Simulation summary

Crystal, Symmetry, System, Functional, Minimum He-Ni distance [Å], Minimum He-Al distance [Å], Shortest distance from He to any Ni site of the undistorted host lattice [Å], He jump distance [Å]
Ni-Al compound Ni₂Al₃, "P3̄m1, #164", "diffusion of interstitial He, at the highest-energy saddle point for 3D diffusion, He coordinated by 2 Ni and 1 Al", r²SCAN, 1.68, 1.90, 1.40, 4.87